First-principles data

| compound | space group | case | method | remark | result |
|---|---|---|---|---|---|
| Ca2Rh3Mg | R-3m | - | PET-OMat-S (machine-learned potential) | - | formation energy -0.40 eV/atom |
| Re2MoS4Se2 | P-6m2 | - | r²SCAN+D3(BJ) | doubtful; without LO-TO splitting | highest zone-center phonon frequency 383 cm-1 |
| CuC2N2Te2 | P-1 | - | rVV10 | without LO-TO splitting | highest zone-center phonon frequency 2098 cm-1 |
| monoclinic ordered Ga$_{0.25}$Al$_{0.75}$P$_{0.75}$Sb$_{0.25}$ | Cm, #8 | - | DFT (r2SCAN) | - | hole mass (harmonic mean over directions) 0.333 m_e |
| Ba3SrO4 | Cmmm | - | DFT-PBEsol | - | formation energy -2.67 eV/atom |
| tetragonal Ta$_3$Au$_2$ | I4/mmm, #139 | - | EAM (force field) | doubtful: it relaxed to a cell whose proportions differ from the given one's by over 8% | bulk modulus 159 GPa |
| Be4SO3 | Amm2 | +2% biaxial strain in the (001) plane, other dimensions held | HISS | - | theoretical smallest direct gap 4.941 eV |
| tetragonal Hf$_2$MoSb | P4/mmm, #123 | - | hybrid DFT (HSE06) | doubtful: it includes the strain energy of another functional's geometry | formation energy -0.37 eV/atom |
| tetragonal SrAu$_2$As$_2$ | I4/mmm, #139 | at the lattice parameters of SrPd$_2$As$_2$ | hybrid DFT (HSE06) | - | theoretical band gap 0.00 eV |
| trigonal ordered Ga$_{0.5}$Al$_{2.5}$N$_2$P | P3m1, #156 | 1.5 GPa | DFT-PBEsol | - | lowest optical phonon at the zone centre (negative if imaginary) 58.96 cm⁻¹ |
| CoPdCu | Imm2 | - | DFT (LDA) | - | volume 11.9 Å³/atom |
| trigonal BaZrV$_2$O$_8$ | P$\bar{3}$m1, #164 | - | r²SCAN+rVV10 | - | formation energy -3.11 eV/atom |
| trigonal In$_2$NP | P3m1, #156 | (0001)-plane biaxial strain: -1.5% | DFT (r2SCAN) | - | lattice constant a 3.794 Å; lattice constant c 12.78 Å; density 5.724 g/cm³; mean distance to the nearest neighbour 2.286 Å; shortest distance from N to its first shell of neighbours 2.159 Å; longest distance from N to its first shell of neighbours 2.266 Å |
| Ti3Au | P4/mmm | on the lattice of Ti3Cu | DFT (r2SCAN) | - | density of states within about 0.2 eV of the Fermi level 0.887 states/eV per atom; mean Fermi velocity 2.229 10⁵ m/s |
| B2 CoAl | Pm-3m | +1% biaxial strain in the (111) plane | hybrid DFT (HSE06) | - | density of states within about 0.2 eV of the Fermi level 0.204 states/eV per atom; mean Fermi velocity 3.511 10⁵ m/s; energy relative to the unstrained cell 3.284 meV/atom; mean in-plane stress, positive in tension 4.654 GPa |
| tetragonal TiAuAl | I4mm, #107 | - | DFT-PBEsol | - | elastic constant C13 121.3 GPa; elastic constant C33 188.2 GPa; elastic constant C44 90.50 GPa; Drude plasma energy (mean over directions) 4.159 eV; Drude plasma energy (in the basal plane) 4.096 eV; Drude plasma energy (along c) 4.281 eV |
| tetragonal NaGaGeO$_4$ | I$\bar{4}$, #82 | - | SCAN+rVV10 | - | volume 13.9 Å³/atom |
| Sr4AuGa | P4/mmm | - | DFT (r2SCAN) | - | resistivity from phonons at 300 K (in the basal plane) 37.42 μΩ cm; resistivity from phonons at 300 K (along c) 35.46 μΩ cm; electron-phonon coupling constant λ 0.348; electrons' mean free path at 300 K 7.219 nm |
| monoclinic MgCd$_2$Zn$_3$S$_6$ | Cm, #8 | - | DFT (r2SCAN) | - | formation energy -1.02 eV/atom |
| tetragonal Ti$_4$TaRu$_3$Al$_2$ | P4mm, #99 | - | SCAN | doubtful: it includes the strain energy of another functional's geometry | formation energy -0.56 eV/atom |
| Ta2ZrN3 | P-62c | - | DFT (r2SCAN) | - | theoretical band gap 0.00 eV |
| monoclinic Ag$_2$CdGeTe$_2$Se$_2$ | C2, #5 | (100)-plane biaxial strain: -1.5% | evGW0@r²SCAN | - | theoretical band gap 0.61 eV |
| monoclinic LuSbBr$_6$ | C2, #5 | - | rVV10 | - | lowest optical phonon at the zone centre (negative if imaginary) 38.36 cm⁻¹ |
| Ca3MgSe4 | P-43m | - | MS2 | doubtful: it includes the strain energy of another functional's geometry | energy of mixing from MgSe and CaSe in the F-43m structure 24.60 meV/atom |